According to r2SCAN, Ni6Pt2LaCaB2 (P6/mmm) has a lattice parameter a of 5.153 Å and a cell parameter along the c axis of 7.026 Å.